Simulation summary

Cu₅NaSe₃ [P4/nmm]
functional: HSE06 hybrid DFT
magnetic moment: 0.00 μ_B/atom

BaAgSeF [Cmme]
functional: HSE06 hybrid DFT
magnetic moment: 0.00 μ_B/atom

Al₂Pd₃La [P6mm]
functional: r2SCAN meta-GGA
magnetic moment: 0.00 μ_B/atom

BiLi₅S₄ [R3̄m]
functional: r2SCAN meta-GGA
magnetic moment: 0.00 μ_B/atom

ScSiB [Imma]
functional: r2SCAN meta-GGA
magnetic moment: 0.00 μ_B/atom

AsO2Cl3 [Cc]
functional: r²SCAN+D4
magnetic moment: 0.00 μ_B/atom

Cs3HgCd2As3 [P-62m]
functional: HSEsol
magnetic moment: 0.00 μ_B/atom

CrRb₂F₆ [Fm3̄m]
functional: DFT (PBE)
magnetic moment: 0.22 μ_B/atom

cubic antiperovskite manganese copper nitride
functional: DFT (PBE)
magnetic moment: 0.00 μ_B/atom

Cu₂SmO₄ [C2/c]
functional: DFT (PBE)
remark: 4f moments left out
magnetic moment: 0.00 μ_B/atom

barium manganese arsenide [P3̄m1]
functional: r²SCAN+rVV10
magnetic moment: 0.00 μ_B/atom

YCsTe₄ [P4/nbm]
functional: r²SCAN+rVV10
magnetic moment: 0.00 μ_B/atom

TaLu₂C₂ [R3̄m]
functional: r²SCAN+rVV10
magnetic moment: 0.00 μ_B/atom

gadolinium dicarbide [P4₂/mnm]
functional: DFT (PBE)
magnetic moment: 0.00 μ_B/atom

lithium cobalt silicate [Pmn2₁]
functional: r2SCAN meta-GGA
magnetic moment: 0.00 μ_B/atom

InPaF8 [P-4]
functional: r²SCAN+rVV10
magnetic moment: 0.00 μ_B/atom